Task: estimate the optB86b-vdW result for the (101) surface of Ni4AgAl5 [P4/mmm] (11.3 Å film).
Answer: work function 4.5 eV

Task: estimate the r²SCAN result for InMg₅ [Cmmm, #65].
Answer: density of states within about 0.4 eV of the Fermi level 0.408 states/eV per atom

Task: estimate the GGA-PBEsol result for CaZrNbVO8 [I-4m2].
Answer: static dielectric constant 17

Q: What does GGA-PBEsol give for BaHgMgNSr [Pmmm, #47]?
A: The formation energy is -0.5 eV/atom.